Computed values

Hf₄CN₂ (I4/mmm) by DFT (PBEsol) → lattice constant a 4.516 Å, lattice constant c 9.177 Å, density 13.38 g/cm³, mean distance to the nearest neighbour 2.231 Å
NiCu2Al2 (R3m) by EAM (force field) (remark: doubtful: it relaxed to a cell whose proportions differ from the given one's by over 8%) → volume 14 Å³/atom
AlB₂As₃ (Cmcm) by rev-vdW-DF2 → calculated band gap 0.4 eV
RhGe (Pnma) by r2SCAN+rVV10 → density of states within about 0.2 eV of the Fermi level 0.449 states/eV per atom
Sr₂SnTiO₆ (P4/mmm) by DFT (PBE) → energy of formation -2.7 eV/atom
GaSb₃SeTe₅ (Pm) by vdW-DF-C09 (remark: doubtful: the cells may differ in a second way, such as a distortion that only some of them made, so their differences needn't come from the stated change) → calculated band gap 0.0 eV
Na₂IBr (P4/mmm) by r2SCAN meta-GGA → volume 30 Å³/atom
Au₂CuSn₃ (R-3c) by RPBE (remark: doubtful: the average over energy may be far from the value at the Fermi level itself, and can even change the other way) → density of states within about 0.4 eV of the Fermi level 0.349 states/eV per atom
GeSSe, 2D form, in the unit cell of PtSSe by HSE03 (remark: doubtful) → ionization energy 6.8 eV
SrVO₂Se (P4/mmm) by PET-OMat-S (machine-learned potential) → elastic constant C44 32.36 GPa, Poisson's ratio (Hill average) 0.307
cubic BaZrO₃, (110)-plane biaxial strain: +2.4% by rigid-ion Morse (force field) → lowest optical phonon at the zone centre (negative if imaginary) 116.8 cm⁻¹
Pb₂TiTaO₆ (Pmm2), 1.5 GPa by MACE-MPA-0 (machine-learned potential) → volume 13 Å³/atom